Simulation summary

[r²SCAN] ordered SnTe0.5Se0.5 (R3m): calculated Kane energy EP of the lowest direct interband transition = 1.83 eV
[r2SCAN+rVV10] KIBr2 (P4/mmm): calculated Kane energy EP of the lowest direct interband transition = 0.00 eV